Calculated properties

At the optB88-vdW level, tetragonal Ca2BiF (100) (P4/nmm, tetragonal) (thickness t = 11.6 Å) shows an E_vac − E_CBM of 1.9 eV.